First-principles data

Compound  System  Method  Remark  Result
cubic diamond (C)  Be_C-Sn_C complex, charge +1, spin 1/2, about Cs symmetry, nucleus: C with 4 C at 1.52 to 1.56 Å, 1.52 Å from the atom with the most spin, mean of 2 alike  r²SCAN on HSE06 geometries  in a test radical the isotropic part was over 25% off the all-electron value  carbon-13 contact hyperfine coupling -5.35 MHz; b(¹³C) (where A∥ = a + 2b) 2.69 MHz
4H-SiC  B_Si-C_Si complex, 4H polytype, charge 0, spin 1/2, on the quasi-cubic site of Si and the quasi-cubic site of Si, about C1 symmetry, nucleus: C with 4 Si at 1.88 to 1.90 Å, 2.94 Å from the atom with the most spin  PBEsol on HSE06 geometries  -  carbon-13 contact hyperfine coupling 11.0 MHz; b(¹³C) (where A∥ = a + 2b) 5.57 MHz; atomic spin population (Voronoi partitioning) 0.051 electrons